According to DFT (PBEsol), SnPbZrTiO6 (space group R3m) (remark: doubtful: the cell and its end members may not have kept one structure) has a ΔE$_{mix}$ vs. R3m Pb$_2$ZrTiO$_6$ and R3m Sn$_2$ZrTiO$_6$ of 4.230 meV per atom.